formula; symmetry; system; method; remark; result
La6ZnBi2; #189; -; PBEsol; without LO-TO splitting; highest Γ-point phonon frequency 174 cm^-1
La2FeRhSi4; Pm; -; PBEsol; -; DOS near E_F (about ±0.4 eV) 0.488 states/eV per atom
In3Ga3As4Sb2; #6; Te-for-As substitution (site 4 of 4), 1 in 8; HSE06; doubtful; energy of substitution 0.55 eV
ScInTe2; -; (10-10)-oriented slab, about 11 Å thick (on the ordered crystal's own axes), with Au for the outermost In; HSE06; doubtful: the cells may differ in a second way, such as a distortion that only some of them made, so their differences needn't come from the stated change; work function φ 4.85 eV
Co2PdNi2; #160; Li-for-Pd substitution, 25% Li; r2SCAN; -; "DOS near E_F (about ±0.4 eV) 0.949 states/eV per atom; spin polarisation in the vicinity of the Fermi level -71.46 %; total magnetic moment per cell 20.97 Bohr magnetons; maximum spin magnetic moment on a single atom 1.954 Bohr magnetons"
HfZr2TiN4; #156; (11-20)-oriented surface, 7.7 Å film; MS1; -; theoretical band gap 0.00 eV
InGa3Se3S; #6; -; r2SCAN+D4+SOC; doubtful: it includes the strain energy of another functional's geometry; formation enthalpy -0.69 eV per atom
rock-salt ZrN; Fm-3m; Ca substituting for Zr, 1 in 27; rev-vdW-DF2; doubtful: it includes the strain energy of another functional's geometry; energy of substitution 1.00 eV